Q: What does HSE06 hybrid DFT give for CaNa2Se2 (space group No. 164) (cell parameters taken from CaAg2Se2)?
A: The average electron effective mass is 0.24 mₑ.

Task: estimate the DFT-LDA result for Sc3FeN (space group No. 221).
Answer: density of electronic states g(E) within roughly 0.2 eV on either side of the Fermi level 1.211 states/eV per atom, spin polarization near EF -25.95 % and maximum local spin moment 2.282 μB